Simulation summary

Formula; Space group; Case; Functional; Result
bct Sn; I4/mmm; -3.6% uniaxial strain along [100]; GGA-PBEsol; "N(E) within ~0.2 eV of EF 0.533 states/eV per atom; mean magnitude of the group velocity on the Fermi surface 15.26 10⁵ m/s; stress along the uniaxial loading direction (positive for tension) -0.906 GPa"
CdCl2; -; 2D form; PET-OMAD-S (machine-learned potential); mean 2D Young's modulus 26.79 N/m